Simulation summary

Within r2SCAN ΔSCF, Re at the W position (Re_W) in 2H-WSe2 [P6_3/mmc, #194] (2H polytype, at the measured lattice, charge -1, atom: Se with 2 W at 2.52 to 2.56 Å and 1 Re at 2.55 Å, 2.5 Å from the defect) (remark: such values missed their lab check, which had only other elements) is found to have a core-level Se 3d binding-energy shift (relative to the perfect crystal) of -0.47 eV, an initial-state part of the Se 3d shift (relative to the perfect crystal) of -0.35 eV and a final-state (screening) part of the Se 3d shift (relative to the perfect crystal) of -0.12 eV.
A Se atom (bonded to 3 W at 2.51 to 2.52 Å; 3.1 Å from the defect's centre; 1.6 Å into the monolayer WSe2 from the interface) at an O dangling bond (backed by two Hf) with F in place of the O (charge 0; 1.4 Å into the amorphous HfO2 from the interface) in a stack of amorphous HfO2 film on a monolayer of WSe2 was studied in r2SCAN ΔSCF on HSE06+D3(BJ) geometries (remark: atoms' shifts narrowly missed their lab check; one small model of the interface), where its core-level Se 3d binding-energy shift (relative to the same atom without the defect) equals -0.21 eV.